{"compound": "Rh2Pt9Au", "space_group": "P4/mmm", "system": "Zn substituting for Rh, 1 in 4", "method": "r2SCAN", "substitutional energy [eV]": -1.54}
{"compound": "Ti2Ru", "space_group": "Cmcm, no. 63", "method": "r²SCAN+D3(BJ)-ATM", "ΔEf [eV/atom]": -0.58}